PBEsol (partly with r2SCAN force constants) + T-matrix and Boltzmann transport predicts that a F substitutional (F_C) in cubic diamond (C) (uncharged, spin moment 1 μB per defect, 1e20 defects per cm³) (remark: the same calculation in r2SCAN missed its lab check; leaves out scattering by the defect's spin or reorientation; from a small supercell, whose images affect the defect strongly) has a suppression of the phonon thermal conductivity at 300 K of 73 % and an additional thermal resistivity at 300 K of 1.2 m K/kW.
r2SCAN + T-matrix and Boltzmann transport gives an Ag-for-Si substitution (Ag_Si) in 4H-SiC (P6_3mc) (4H, Si(h) site, neutral charge state, 3 unpaired electrons, defect concentration 1×10²⁰ cm⁻³, directionally averaged) (remark: this method missed its lab check; leaves out scattering by the defect's spin or reorientation) a suppression of the phonon thermal conductivity at 300 K of 63 % and an additional thermal resistivity at 300 K of 4.0 m K/kW.
r2SCAN + T-matrix and Boltzmann transport predicts that a B-for-Ga substitution (B_Ga) in rhombohedral ZnInGaO4 (R3m) (1 × 10²⁰ neutral defects per cm³, ordered configuration, averaged over crystal directions) (remark: this method missed its lab check; the real, disordered material conducts heat much less well; probably a little high, from the phonon mesh) has a suppression of the phonon thermal conductivity at 300 K of 17 % and an additional thermal resistivity at 300 K of 8.2 m K/kW.
r2SCAN + T-matrix and Boltzmann transport predicts that Sn on Mg's site in MgO (Fm-3m) (charge +2, no free-carrier scattering, 1e20 defects/cm³) (remark: this method missed its lab check on dopants that give free carriers; the defect's scattering is probably a little low) has a suppression of the phonon thermal conductivity at 300 K of 28 % and an additional thermal resistivity at 300 K of 7.3 m K/kW.
PBEsol (partly with r2SCAN force constants) + T-matrix and Boltzmann transport gives interstitial O in wurtzite AlN (P63mc) (charge -2, no free-carrier scattering, 1e20 defects/cm³, averaged over directions) (remark: the same calculation in r2SCAN missed its lab check on dopants that give free carriers; the defect's scattering is probably a little low) a suppression of the phonon thermal conductivity at 300 K of 68 % and an additional thermal resistivity at 300 K of 6.7 m K/kW.
HSE06 (partly with r2SCAN force constants) + T-matrix and Boltzmann transport gives F at an interstitial site (F_i) in zinc-blende Ge0.5Si0.5 (ordered host, 1×10²⁰ defects per cm³ in charge state -1, excluding free-carrier scattering) (remark: the same calculation in r2SCAN missed its lab check on dopants that give free carriers; the real, disordered material conducts heat much less well) a suppression of the phonon thermal conductivity at 300 K of 32 % and an additional thermal resistivity at 300 K of 3.5 m K/kW.
r2SCAN + T-matrix and Boltzmann transport predicts that a C-for-O substitution (C_O) in β-Ga2O3 (three-coordinate oxygen site adjoining two Ga-centered tetrahedra, defect charge +4, carbon displaced on relaxation, akin to a vacancy-interstitial complex, scattering by free carriers excluded, 1 × 10^20 defects per cm³, averaged over crystal directions) (remark: this method missed its lab check on dopants that give free carriers; the defect's scattering is probably a little low; probably a little high, from the phonon mesh; rough, as a distortion around the defect is nearly unstable) has a suppression of the phonon thermal conductivity at 300 K of 49 % and an additional thermal resistivity at 300 K of 51 m K/kW.
PBEsol (partly with r2SCAN force constants) + T-matrix and Boltzmann transport predicts that a Na-for-Al substitution (Na_Al) in α-Al2O3 (R-3c) (charge state -2, free-carrier scattering neglected, defect concentration 1 × 10²⁰ cm⁻³, directionally averaged) (remark: the same calculation in r2SCAN missed its lab check on dopants that give free carriers; the defect's scattering is probably a little low) has a suppression of the phonon thermal conductivity at 300 K of 14 % and an additional thermal resistivity at 300 K of 4.5 m K/kW.
HSE06 (partly with r2SCAN force constants) + T-matrix and Boltzmann transport predicts that Al at an interstitial site (Al_i) in cubic BN (F-43m) (charge state +3, free-carrier scattering neglected, defect concentration 1 × 10²⁰ cm⁻³) (remark: the same calculation in r2SCAN missed its lab check on dopants that give free carriers; the defect's scattering is probably a little low) has a suppression of the phonon thermal conductivity at 300 K of 66 % and an additional thermal resistivity at 300 K of 2.1 m K/kW.